First-principles data

Within a mean-field microkinetic model on r2SCAN+rVV10//rev-vdW-DF2 (worse than guessing on published processes), thermal ALD of Ir on Ir(111) from Ir(C2H4)2(acac), then NH3 (doses: 10 Pa for 2 s then 100 Pa for 10 s, with 5 s purges, acac: acetylacetonate) (remark: this model missed its lab check; the model has no sink for the precursor's carbon, so any that stays limits growth; self-limited growth) is found to have a net Ir atom uptake per ALD cycle at 400 °C of 2.1 atoms/nm².